Simulation summary

elementary step CHNH* → CNH* + H* at the Al/Ni-terminated (110) surface of NiAl; harmonic transition-state theory on rev-vdW-DF2 (remark: this method missed its lab check on barriers); log10 of the forward rate constant in s⁻¹ (200 °C): 3.9; log10 of the forward rate constant in s⁻¹ (300 °C): 5.6; log10 of the forward rate constant in s⁻¹ (400 °C): 6.7; log10 of the backward rate constant in s⁻¹ (300 °C, per site at unit coverages): 6.4
InGaZnO4 in P2/m, V_Zn–Al_Ga complex, Ga and Zn ordered in rows, charge -1, spin 1/2, about C1 symmetry, nucleus: O with 2 Ga at 1.87 to 2.15 Å and 2 Zn at 2.00 to 2.03 Å, 2.54 Å from the atom with the most spin; r2SCAN on HSE06 geometries (remark: this charge is never the stable one); quadrupole coupling eQVzz/h of ¹⁷O: -2.60 MHz; net spin on the atom (in its Voronoi cell): 0.080 electrons
Ru in P6_3/mmc, vacancy-trapped carbon, equilibrium vacancies, 1 bar CH4 + 1 bar H2, compound formation excluded; PBEsol on rescaled r2SCAN geometries (remark: not checked against measurements); log10 of the solubility in C atoms per host atom (100 °C): -55.5; log10 of the solubility in C atoms per host atom (400 °C): -28.0; log10 of the solubility in C atoms per host atom (800 °C): -15.1
bare RuAl (110) substrate, surface Ru atom (bonded to 6 Al and 4 Ru, and to 3 C of the adsorbate; 0.2 Å above the adsorbate-free surface's top heavy atom) beside reacted MgCp2 (split into C5H5Mg (on Al and Ru) and C5H5 (on Ru)), at a coverage of 1.00/nm²; r2SCAN ΔSCF on r2SCAN+rVV10 geometries (remark: its lab check passed, but had no case like this; other products may be lower); core-level Ru 3d5/2 binding-energy shift (relative to the substrate's own line): 0.64 eV; initial-state part of the Ru 3d5/2 shift (relative to the substrate's own line): 0.53 eV; final-state (screening) part of the Ru 3d5/2 shift (relative to the substrate's own line): 0.11 eV
Ir(111), with a quarter layer of O in fcc hollows (2×2), surface O atom (bonded to Ir, and to B of the adsorbate; 0.8 Å above the adsorbate-free surface's top heavy atom) beside intact adsorbed BCl3, coverage 0.98 per nm²; RPBE ΔSCF on r2SCAN+rVV10 geometries (remark: its lab check passed, but had no case like this; partly dissociated, with a bond stretched by over 18%; a bond of the surface opens); core-level O 1s binding energy (from the Fermi level, calibrated to one measured line): 529.60 eV
alpha-quartz SiO2, H_i–N_O complex, charge -1, spin 1/2, about C1 symmetry, nucleus: O with 2 Si at 1.60 to 1.68 Å, 2.73 Å from the atom with the most spin; PBEsol on HSE06 geometries (remark: this charge is never the stable one); isotropic ¹⁷O hyperfine coupling a: -117 MHz; axial ¹⁷O hyperfine coupling b (A∥ = a + 2b): -10.7 MHz; quadrupole coupling eQVzz/h of ¹⁷O: -4.70 MHz; net spin on the atom (in its Voronoi cell): 0.087 electrons
rutile TiO2 with 1 Hf for Ti in 8 formula units, (110) film clamped to the lattice of RuO2, space group Cm; r2SCAN+rVV10 (remark: not checked against measurements; for one orientation of the dopants; its symmetry isn't settled); share of O in the valence band edge: 1; share of Ti in the conduction band edge: 0.94; share of O in the conduction band edge: 0.05
Mo3Al in Pm-3n, free-standing [111] nanowire (d = 0.42 nm), periodic Al2Mo6 cell of 8 atoms, current parallel to the wire, at 300 K; PBEsol on rescaled r2SCAN geometries (remark: not checked against measurements; partly reconstructed from the ideal cut; functionals differ widely on its moments; its moments gain little, and may vanish with more k-points; very sensitive to the Fermi level); ballistic conductance (Fermi level shifted by -0.2 eV): 1.02 G₀; ballistic conductance (Fermi level shifted by -0.1 eV): 0.960 G₀; ballistic conductance (Fermi level shifted by +0.1 eV): 0.850 G₀; ballistic conductance (Fermi level shifted by +0.2 eV): 1.09 G₀
the gas-phase dissociative electron attachment e⁻ + SiF3Br → SiF2Br⁻ + F; B2GP-PLYP-D3(BJ)//ωB97X-D3(BJ) (remark: not checked against measurements); thermochemical threshold energy at 0 K: 4.07 eV
process BClI2(g) + e⁻ → BClI(g) + I⁺(g) + 2e⁻; PBE0-D3(BJ)//ωB97X-D3(BJ) (remark: not checked against measurements); thermochemical threshold energy at 0 K: 13.73 eV
non-crystalline AlOF, reaction Al* + 3 F* + 2 Al(CH3)3(g) → Al vacancy + 3 AlF(CH3)2(g) at a top Al atom (originally bonded to 4 F and 2 O), after surface restructuring, in a cell of 1.39 nm²; r2SCAN+rVV10 (remark: this method missed its lab check on which materials etch; one site of one small amorphous model); overall reaction energy per atom removed: 5.05 eV
amorphous In-Zn oxide (In:Zn = 1:1), O atom (bonded to 3 In and 1 Zn at 1.98 to 2.24 Å), defect-free, quenched sample 1; HSE06 on r2SCAN geometries (remark: such values missed their lab check; a learned potential made the glass; the sign means little, as η is near 1); quadrupole coupling C_Q of ¹⁷O: -2.25 MHz
V3B4 in Immm; optB88-vdW//rev-vdW-DF2 (remark: not checked against measurements); harmonic free energy of formation at 200 °C: -0.762 eV/atom; harmonic free energy of formation at 300 °C: -0.756 eV/atom; harmonic free energy of formation at 400 °C: -0.751 eV/atom
SiI3N(C(CH3)(NCH(CH3)2))(CH(CH3)2)* dissociation on Si-terminated NiSi2(111) (forming SiI2N(C(CH3)(NCH(CH3)2))(CH(CH3)2)* + I*); harmonic transition-state theory on optB88-vdW//rev-vdW-DF2 (remark: the same calculation in rev-vdW-DF2 missed its lab check on barriers; a lower, chelated state may have been missed; the barrier may be too low, as DFT didn't follow the whole path); log10 of the forward rate constant in s⁻¹ (200 °C): 10.4; log10 of the forward rate constant in s⁻¹ (300 °C): 10.9; log10 of the forward rate constant in s⁻¹ (400 °C): 11.2
gas-phase reaction TiBr4 + H2O → TiBr3(OH) + HBr; transition-state theory on CCSD(T)//PBE0-D3(BJ) (remark: not checked against measurements; the barrier from the reactants' complex may be much higher); log10 of the rate per molecule in s⁻¹ under 100 Pa of the co-reactant (200 °C): -2.0; log10 of the rate per molecule in s⁻¹ under 100 Pa of the co-reactant (300 °C): -1.0; log10 of the rate per molecule in s⁻¹ under 100 Pa of the co-reactant (400 °C): -0.3
wurtzite AlN with 25% Zn and 25% Si on the cation sublattice, stress-free, Al24Zn12Si12N48 SQS supercell, one configuration; PBEsol (remark: the same calculation in HSE06 missed its lab check); calculated band gap (counting any defect levels): 2.2 eV